Computed values

DFT (r2SCAN) gives monoclinic Pt$_3$PdGeSi$_3$ (space group Pm, No. 6) (biaxially strained by -0.5% in the (010) plane) a lattice constant a of 5.632 Å, a lattice constant b of 3.619 Å, a lattice constant c of 6.011 Å, a density of 11.50 g/cm³, a mean distance to the nearest neighbour of 2.427 Å and a shortest distance from Pd to its first shell of neighbours of 2.462 Å.

DFT (PBE) gives a sheet of TiSn$_2$SSe$_5$ a lattice constant a of 3.693 Å, a lattice constant b of 19.84 Å, a mean distance to the nearest neighbour of 2.613 Å and a height between the outermost atoms of 3.198 Å.